Formula; Symmetry; System; Functional; Remark; Result
amorphous oxide with a metal composition of In:Ga:Zn = 2:1:3; -; O atom (neighbours Ga at 1.82 Å (which has 4 O), Zn at 1.99 Å (4 O), Zn at 2.04 Å (5 O), Zn at 2.23 Å (5 O)), defect-free, melt-quenched sample 5; HSE06 ΔSCF on r2SCAN geometries; "not checked against measurements; a learned potential made the glass"; core-electron binding energy shift ΔCEBE of O 1s from the O mean in the defect-free film 0.31 eV
rutile SnO2; P42/mnm; N on O's site next to N on O's site, charge +2, spin 1, about C1 symmetry, nucleus: Sn with 5 O at 2.01 to 2.06 Å and 1 N at 2.34 Å, 2.34 Å from the atom with the most spin; DD-PBE0 on HSE06 geometries; the isotropic part lacks core polarization; "isotropic ¹¹⁹Sn hyperfine coupling constant A_iso -228 MHz; ¹¹⁹Sn dipolar hyperfine coupling T (A∥ = a_iso + 2T) -21.3 MHz"
amorphous Ga-Zn mixed oxide with a molar Ga-to-Zn ratio of 1:2; -; O atom (bonded to 2 Ga and 1 Zn at 1.85 to 1.96 Å), defect-free, melt-quenched sample 4; HSE06 on r2SCAN geometries; "such values missed their lab check; a learned potential made the glass"; C_Q(¹⁷O) 4.28 MHz
alpha-alumina; R-3c; Ir_{i}, minimum-energy configuration at every charge state; DD-r2SCAN; not checked against measurements; "minimum principal component of the elastic dipole tensor, charge state +1, Fermi level at the valence band maximum (positive for expansion) 20.5 eV; P2 (principal elastic dipole components ordered P1 ≤ P2 ≤ P3, positive = expansive), q = +1, EF = E_VBM 26.9 eV; maximum eigenvalue of the elastic dipole tensor Pij for q = +1 and EF = E_VBM (positive = expansive) 53.3 eV"
Hf0.5Zr0.5O2 (Pca2₁); -; (101) film, -1% biaxial strain, Hf16Zr16O64 SQS cell, homogeneous polarization switching via the tetragonal phase; r2SCAN+rVV10; -; "volume per cation at the transition state 33.22 Å³; calculated band gap Eg (at the transition state) 4.95 eV"
amorphous In-Zn mixed oxide with a molar In-to-Zn ratio of 1:3; -; "O atom (bonded to 1 In and 4 Zn; 3.30 Å from the defect) at an O vacancy with one H 2.2 Å away (charge -1; as H on metal; the missing O was bonded to 1 In and 3 Zn; the metals nearest to the vacant site are Zn at 1.6 Å, In at 1.9 Å, Zn at 2.1 Å, Zn at 2.2 Å and Zn at 3.2 Å)"; HSE06 on r2SCAN geometries; "such values missed their lab check; a learned potential made the glass; the structure isn't a minimum in HSE06; it may ionize in a larger cell; metals trap two of the electrons, and in HSE06 such forms are almost never as stable as charge +1"; C_Q(¹⁷O) 1.92 MHz
vacant O site near the interface of the HfO2/SiO2 stack on the (001) face of Si; -; 2.3 Å into the amorphous SiO2 from interface 3, the second interface of SiO2 with HfO2, at a site bonded to 2 Si, Fermi level at the VBM of Si, against O2 molecules; DFT (r2SCAN); "one site in one model; not checked against measurements"; E_f (q = 0) 5.86 eV
Zn at the Σ7 (111) twist grain boundary in fcc Cu; -; 0.86 solute atoms per nm²; DFT (r2SCAN); this method missed its lab check; segregation energy at the most favorable segregation site, referenced to the lowest-energy bulk Cu site (negative means segregation is favorable) -0.06 eV
AlSb (F-43m) with Ge on 6.25% of the Sb sites (1.1×10²¹ cm⁻³); -; periodic array of neutral dopants, at the undoped r2SCAN+rVV10 lattice, no spin-orbit coupling; LAK on r2SCAN geometries; the same calculation in HSE06 missed its lab check; "m*h,opt 0.445 m_0; bare free-carrier plasmon energy 1.82 eV"
amorphous In-Zn oxide (In:Zn = 1:2); -; "O atom (bonded to 2 In and 2 Zn; to 1 In and 3 Zn without the defect; 2.56 Å from the defect) at interstitial H (charge +1; as a hydroxyl; nearest metals Zn at 2.3 Å, Zn at 2.4 Å, Zn at 2.5 Å, In at 2.6 Å and Zn at 2.7 Å)"; DFT (r2SCAN); "such values missed their lab check; a learned potential made the glass; includes a lasting rearrangement of the glass; the sign means little, as η is near 1"; "C_Q(¹⁷O) 0.97 MHz; ηQ 0.96"
hydrogen-terminated germanium (111) with one Ge-H bond per top-layer atom; -; etch step (*Ge)SiH2(OH) + HF(g) + H2O(g) → *GeH + H2O(g) + SiH2F(OH)(g) (HF breaking the last Si-Ge back bond, with H2O as the proton's relay), cell area 1.25 nm²; r2SCAN+rVV10; not checked against measurements; "pre-reaction coadsorption energy of the two molecules (negative values indicate binding) -0.96 eV; reaction energy from separated reactants to separated products -1.13 eV; energy of the adsorbed products relative to the separated reactants -1.55 eV; ΔE for desorbing both volatile reaction products 0.42 eV"
2nd intermediate in Si-N cleavage with HF2⁻(aq) as the etching species and the SiF3-N(CH3)SiH3 cluster standing in for SiCN; -; "3 further explicit waters, etchant at 1 mol/L, associative path; at this point: adduct"; B3LYP-D4/C-PCM; -; length of the Si–N bond to the leaving group 1.929 angstrom
amorphous oxide with a metal composition of In:Ga:Zn = 1:4:1; -; "O atom (bonded to 1 In and 2 Ga; to 1 In, 2 Ga and 1 Zn without the defect; 3.42 Å from the defect) at interstitial H (charge -1; as a hydroxyl; nearest metals Ga at 2.5 Å, Ga at 2.5 Å, Ga at 2.7 Å, Ga at 2.9 Å and Zn at 2.9 Å)"; LAK on r2SCAN geometries; "such values missed their lab check; a learned potential made the glass; metals trap two of the electrons, and in HSE06 such forms are almost never as stable as charge +1; includes a lasting rearrangement of the glass"; C_Q(¹⁷O) 4.04 MHz
TaF5/TaSi2(10-12) (Si-terminated, Si precoverage 15.7 nm⁻²); -; supercell area of 1.53 nm²; rev-vdW-DF2; "the surface itself rearranges; the layer rearranges into a lower form than its reference; an adsorbed state may be short-lived; the layer has a lower arrangement that the search missed; the layer is metastable"; "shortest interfacial Ta–Si bond, adsorbate Ta to surface Si 2.74 angstrom; shortest interfacial F–Si bond, adsorbate F to surface Si 1.76 angstrom; longest intra-adsorbate Ta-F bond length 2.28 angstrom"
bixbyite indium oxide; -; Ga_{In}-Mg_{In} complex, charge 0, spin 1/2, on the In site with 6 O at a mean 2.18 Å and the In site with 6 O at a mean 2.19 Å, about C1 symmetry, nucleus: O with 1 Mg at 2.09 Å and 3 In at 2.18 to 2.29 Å, 2.58 Å from the atom with the most spin; hybrid DFT (HSE06); a lower, rearranged state exists; "isotropic ¹⁷O HFCC -26.5 MHz; axial component of the ¹⁷O hyperfine tensor, (A∥ − A_iso)/2 -23.9 MHz; CQ(¹⁷O) 1.66 MHz; quadrupolar asymmetry parameter ηQ 0.74; atomic spin population (Voronoi partitioning) 0.142 electrons; integrated s spin density inside the atomic PAW sphere 0.004 electrons"
Ca impurity in the Σ5 (001) twist GB of bcc Mo; -; solute concentration at the boundary of 1 atom/0.99 nm²; DFT (PBEsol); the same calculation in r2SCAN missed its lab check; solute binding energy at the most stable site relative to a substitutional site in bulk Mo, negative if bound -0.94 eV
SiI3N(C(CH3)(NCH(CH3)2))(CH(CH3)2)* → iPr-amd* + SiI3* on the Co/Si-terminated CoSi2(110) surface; -; iPr-amd: N,N'-diisopropylacetamidinate; optB88-vdW//rev-vdW-DF2; "the same calculation in rev-vdW-DF2 missed its lab check; a lower, chelated state may have been missed"; intrinsic activation energy of the surface step, from the adsorbed reactant 1.30 eV
bond scission SiH3Cl* → SiH2Cl* + H* on Ru/Si-terminated CsCl-structure RuSi(110) bearing 3.1 coadsorbed PF3 per nm²; -; supercell area of 0.97 nm²; harmonic transition-state theory on optB88-vdW//rev-vdW-DF2; the same calculation in rev-vdW-DF2 missed its lab check on clean surfaces' barriers; "log10 of the reverse reaction rate per site in s⁻¹ at unit coverages and 300 °C 9.3; log₁₀ of the reaction probability per gas-surface collision at 300 °C, without blocking by the layer 0.0"
Al5W; P6_322; N_{i}-V_{Al} complex, one Al removed from the 2d site; DFT (PBEsol); "not checked against measurements; probably only metastable against splitting into two defects"; "formation energy above that of the most favorable N site, at the Al-rich extreme where the formation energy of a native defect falls to zero 2.60 eV; formation energy above that of the most favorable N site, at the W-rich extreme where the formation energy of a native defect falls to zero 2.11 eV; defect formation energy relative to the lowest-energy N site, with chemical potentials halfway between their extremes 2.35 eV"
boron nitride; F-43m; B_{i}, net magnetization 0 μB (q = +3), 1 μB (q = +2); hybrid DFT (HSE06); "one charge is never the lowest (negative U); one vibration describes it poorly; from an extrapolated curve; such barriers missed their lab check, and real ones can be far lower"; "electron capture barrier Eb (classical, CCD, initial charge state q = +3) 0.01 eV; Eb (Marcus), electron capture, q = +3 0.02 eV; Marcus barrier height for hole trapping at the defect with charge +2 0.04 eV"
OH-terminated amorphous InGaZnO4 (6.9 OH nm⁻²); -; "reaction O-H* + O-TiCl3* → (O)2TiCl2* + HCl (later ligand exchange; following O-H* + TiCl4 → O-TiCl3* + HCl; the grafted Ti is bonded to one O and one OH of the surface), cell area 1.16 nm²"; r2SCAN+rVV10; "not checked against measurements; one patch of a glass that a learned potential made"; "E(separated products) − E(initial state) 0.91 eV; reaction energy with the products still adsorbed 0.51 eV; E_des of the gas-phase product 0.40 eV"
antipolar o-HfO2 (100) film (Pbca, freestanding, 6 cation layers thick); -; Miller indices referred to a 10.0 × 5.2 × 5.0 Å cell, 2 NH3 adsorbed per 26 Å² surface cell on each side; HSE06 on r2SCAN+rVV10 geometries; "not checked against measurements; the bare film is only metastable; sensitive to the arrangement of H"; ΔIP vs. bare film (bulk VBM reference, mean of both surfaces) -3.43 eV
interstitial oxygen close to the interface of SiO2 with the (11-20) face of 4H-SiC; -; 1.7 Å deep in a-SiO2 from interface 1, 1 O + 1 Si bonded in charge state 0, 2 Si bonded in charge state -2; hybrid DFT (HSE06); "one site in one model; its rebonding leaves an atom further out short of a bond; its depth differs with its charge; this method missed its lab check"; "optical transition level for charge -1 → -2 above EV of 4H-SiC 2.37 eV; lattice relaxation energy following the vertical -1 → -2 transition 0.53 eV; ΔQ between the relaxed geometries of charge states -1 and -2 1.2 amu^½ Å"
ferroelectric LiNbO3; R3c; Pd on Nb's site; DFT (r2SCAN); -; "dNN(Pd–O) at q = -4 2.11 angstrom; Δr(Pd) from the lattice site, q = -4 0.11 angstrom; dNN(Pd–O) at q = -5 2.16 angstrom; Δr(Pd) from the lattice site, q = -5 0.08 angstrom"
missing Si atom close to the Si2N2O/Si(001) heterointerface; -; 3.5 Å from interface 1 into the Si, bonded to 4 Si atoms; HISS; "one site in one model; shallow levels aren't counted; a nearby site is lower; a lower state of another sort isn't counted; a broken-symmetry spin state"; "q(EF = E_VBM), Si 1 e; q at EF = E_CBM of Si -1 e"
cuprite (cuprous oxide); -; Ag_{i}; hybrid DFT (HSE06); this charge state isn't settled; dNN(Ag–Cu) at q = -1 2.43 angstrom
breaking of the Ge–O bond of cluster Ge(GeH3)(OH)2–OGeH3 (model of the native oxide on germanium) by HCl in water; -; with 3 extra water molecules treated explicitly, 1 mol L⁻¹ preassembled etchant, via an associative pathway; ωB97M-V/C-PCM//B3LYP-D4; "this method missed its lab check; the change with temperature is unreliable"; log10 of the per-bond transition state theory rate in s⁻¹ at 80 °C with 1 M preformed etchant complex 9.3
amorphous La2O3; -; reaction La-O + NH3 → La-NH2 + H-O of one molecule with one La-O bond, at one 2.55 Å bond picked for a low transition state, with the attacked La bonded to 6 O, and the leaving O to 4 La at angles of 89°, 94° and 122° to the bond; PBE0-D3(BJ) on r2SCAN+rVV10 geometries; "barely checked against measurements; a learned potential made the glass; other bonds change too; probably about 0.2 eV too low, to judge by coupled cluster on molecules; the search is unsure in glasses with a metal; next to no barrier is left with zero-point energy; the attacked bond doesn't fully break"; activation energy Ea from the lowest-energy pre-reaction state at the bond 0.08 eV
4H-SiC; P63mc; Ta on Si's site, 4H polytype, charge 0, spin 1/2, on the quasi-cubic site of Si, about C1 symmetry; r2SCAN on HSE06 geometries; not fully relaxed; "total carbon spin population 0.20 electrons; total silicon spin population 0.22 electrons; total tantalum spin population 0.58 electrons"
wurtzite aluminum nitride; P6_3mc; Zn_{Al}, charge +1, spin 1, about Cs symmetry, nucleus: N with 4 Al at 1.88 to 1.91 Å, 2.98 Å from the atom with the most spin, mean of 3 alike; hybrid DFT (HSE06); -; site-projected net spin of p character (PAW sphere) 0.036 electrons
amorphous Ga-Zn mixed oxide with a molar Ga-to-Zn ratio of 1:1; -; "O atom (bonded to 2 Ga and 2 Zn; to 2 Ga and 1 Zn without the defect; 2.77 Å from the defect) at an O vacancy holding one H (charge -1; as H on metal; the missing O was bonded to 2 Ga and 1 Zn; nearest metals Ga at 1.2 Å, Ga at 1.7 Å, Zn at 2.7 Å, Ga at 3.5 Å and Zn at 3.6 Å)"; LAK on r2SCAN geometries; "such values missed their lab check; a learned potential made the glass; metals trap two of the electrons"; C_Q(¹⁷O) 3.39 MHz
the reaction RhF6* → RhF5* + F* on Rh(111) precovered with 6.0 NH per nm²; -; 1.01 nm² cell; rev-vdW-DF2; "this method missed its lab check on clean surfaces' barriers; the layer rearranges into a higher form than its reference, and a lower one may exist; it binds differently on the clean surface"; ΔEa,app (covered − clean), with gas-phase reference states -0.34 eV